Relaxed structures from a DFT study of an adatom of Ni on free-standing monolayer 2H-WTe2

They can include metastable forms and reference structures, such as a clean host or a free molecule. Learned potentials proposed many of the starting structures, and made any amorphous part.

A slab (NiTe72W36, charge -2), relaxed in r2SCAN+rVV10:
109
Lattice="21.2283 0 0 -10.6142 18.3843 0 0 0 20" pbc="T T F"
Te 0.065 2.055 7.715
Te 7.058 2.034 7.937
Te 10.615 2.044 7.887
Te 14.161 2.038 7.884
Te 5.311 5.09 7.875
Te 8.841 5.101 7.898
Te 12.38 5.1 7.919
Te 15.896 5.108 7.866
Te -0.007 8.143 7.865
Te -3.533 8.182 7.863
Te 3.527 8.164 7.896
Te 7.074 8.163 7.905
Te 10.615 8.17 7.87
Te 14.158 8.18 7.905
Te -5.302 11.241 7.869
Te -1.764 11.228 7.903
Te 1.772 11.233 7.897
Te 5.311 11.239 7.874
Te 8.852 11.242 7.916
Te 12.388 11.248 7.925
Te -7.074 14.312 7.909
Te -3.547 14.314 7.926
Te 0.005 14.303 7.872
Te 3.558 14.314 7.91
Te 7.089 14.319 7.925
Te 10.618 14.301 7.913
Te -5.333 17.37 7.908
Te -1.77 17.365 7.897
Te 1.787 17.37 7.918
Te 5.364 17.398 7.93
Te 3.502 2.045 7.991
Te 17.735 2.104 8.037
Te -1.799 5.015 8.046
Te 1.769 5.058 7.971
Te -8.938 17.404 8.148
Te 8.929 17.394 8.059
W 10.606 0.015 9.693
W 14.174 0.021 9.708
W 12.388 3.025 9.697
W 5.308 3.111 9.732
W 8.862 3.061 9.698
W 15.811 3.142 9.728
W 3.604 6.13 9.697
W 7.058 6.104 9.693
W 14.174 6.127 9.691
W 0.021 6.178 9.717
W 10.595 6.152 9.689
W 17.556 6.203 9.693
W -5.274 9.223 9.683
W -1.753 9.161 9.685
W 1.734 9.177 9.685
W 5.296 9.211 9.682
W 8.866 9.176 9.689
W 12.363 9.178 9.689
W -3.552 12.24 9.688
W 3.557 12.249 9.686
W 7.051 12.248 9.697
W -7.026 12.259 9.699
W 0.006 12.279 9.683
W 10.612 12.281 9.718
W -5.324 15.347 9.724
W -1.735 15.323 9.693
W 1.757 15.304 9.692
W 5.315 15.342 9.721
W -3.542 18.347 9.71
W 3.62 0.016 9.779
W 17.697 0.009 9.773
W -0.089 0.355 9.843
W -1.466 2.833 9.782
W 1.631 2.971 9.777
W 8.876 15.221 9.761
W 12.385 15.176 9.765
Te -1.83 5.093 11.411
Te 7.085 2.035 11.489
Te 10.616 2.042 11.503
Te 14.134 2.039 11.537
Te 3.531 2.067 11.54
Te 17.704 2.12 11.49
Te 1.8 5.142 11.486
Te 5.32 5.124 11.538
Te 8.845 5.108 11.488
Te 12.377 5.108 11.465
Te 15.888 5.14 11.541
Te -3.536 8.196 11.509
Te -0.007 8.177 11.525
Te 3.531 8.183 11.477
Te 7.071 8.169 11.468
Te 10.615 8.17 11.506
Te 14.161 8.184 11.468
Te -5.29 11.226 11.506
Te -1.76 11.227 11.465
Te 1.769 11.232 11.47
Te 5.3 11.226 11.5
Te 8.838 11.219 11.485
Te 12.4 11.226 11.477
Te -7.029 14.248 11.547
Te -3.521 14.293 11.475
Te 0.006 14.294 11.504
Te 3.534 14.295 11.487
Te 7.047 14.261 11.524
Te -1.75 17.356 11.498
Te 1.77 17.361 11.475
Te 5.293 17.38 11.534
Te 10.615 14.254 11.585
Te -8.706 17.248 11.573
Te 8.708 17.242 11.644
Te -5.256 17.352 11.564
Te 0.057 2.381 11.997
Ni 0.018 0.058 12.285

A slab (NiTe72W36, charge -2), relaxed in rev-vdW-DF2:
109
Lattice="21.2486 0 0 -10.6243 18.4018 0 0 0 20" pbc="T T F"
Te 0.058 2.039 7.643
Te 7.064 2.039 7.845
Te 10.626 2.048 7.802
Te 14.177 2.042 7.795
Te 5.314 5.1 7.787
Te 8.849 5.108 7.808
Te 12.392 5.108 7.829
Te 15.913 5.114 7.781
Te -3.536 8.189 7.777
Te -0.009 8.152 7.782
Te 3.527 8.173 7.809
Te 7.078 8.173 7.815
Te 10.625 8.179 7.783
Te 14.171 8.187 7.816
Te -1.769 11.24 7.817
Te 1.77 11.246 7.811
Te -5.31 11.251 7.786
Te 5.313 11.251 7.788
Te 8.857 11.253 7.825
Te 12.397 11.26 7.835
Te -7.082 14.326 7.813
Te -3.553 14.329 7.838
Te 0.002 14.319 7.788
Te 3.556 14.329 7.821
Te 7.092 14.336 7.833
Te 10.626 14.314 7.815
Te -5.341 17.391 7.817
Te -1.774 17.384 7.809
Te 1.786 17.388 7.829
Te 5.363 17.414 7.839
Te 3.502 2.058 7.893
Te 17.753 2.105 7.941
Te 1.767 5.066 7.877
Te -1.799 5.026 7.952
Te -8.942 17.418 8.039
Te 8.931 17.415 7.968
W 10.615 0.014 9.622
W 14.186 0.021 9.637
W 12.405 3.033 9.626
W 8.867 3.067 9.626
W 3.601 6.135 9.625
W 7.067 6.114 9.621
W 14.184 6.135 9.621
W 0.02 6.179 9.648
W 10.605 6.157 9.618
W 17.579 6.207 9.624
W -5.282 9.226 9.613
W -1.76 9.174 9.617
W 1.735 9.189 9.616
W 5.3 9.219 9.611
W 8.871 9.186 9.616
W 12.376 9.19 9.617
W -7.04 12.277 9.626
W -3.556 12.255 9.618
W 0.002 12.292 9.614
W 3.555 12.263 9.616
W 7.058 12.264 9.624
W 10.619 12.293 9.642
W -1.743 15.341 9.622
W 1.758 15.323 9.622
W -5.336 15.363 9.649
W 5.317 15.357 9.648
W -3.55 18.369 9.637
W 3.612 0.026 9.694
W 17.706 0.017 9.696
W -1.484 2.851 9.709
W 1.633 2.978 9.701
W 5.314 3.114 9.657
W 15.834 3.139 9.656
W 8.885 15.241 9.68
W 12.394 15.196 9.681
W -0.069 0.322 9.78
Te 7.089 2.039 11.433
Te 10.626 2.047 11.445
Te 17.719 2.118 11.441
Te -1.828 5.099 11.364
Te 1.798 5.143 11.437
Te 8.852 5.115 11.433
Te 12.389 5.115 11.412
Te 3.533 8.191 11.424
Te 7.077 8.179 11.414
Te 10.624 8.179 11.449
Te 14.172 8.192 11.416
Te -5.3 11.239 11.449
Te -1.766 11.241 11.415
Te 1.768 11.246 11.419
Te 5.304 11.239 11.444
Te 8.845 11.233 11.429
Te 12.407 11.24 11.421
Te -3.531 14.311 11.42
Te 3.535 14.311 11.434
Te -1.757 17.377 11.443
Te 1.77 17.381 11.422
Te 14.151 2.041 11.483
Te 3.534 2.074 11.481
Te 5.324 5.13 11.48
Te 15.904 5.144 11.485
Te -3.541 8.204 11.458
Te -0.009 8.185 11.471
Te -7.045 14.271 11.489
Te 0.002 14.311 11.45
Te 7.057 14.282 11.466
Te 10.624 14.272 11.524
Te -8.745 17.286 11.484
Te -5.276 17.375 11.501
Te 5.297 17.396 11.478
Te 8.728 17.273 11.564
Te 0.053 2.353 11.914
Ni 0.007 0.04 12.357
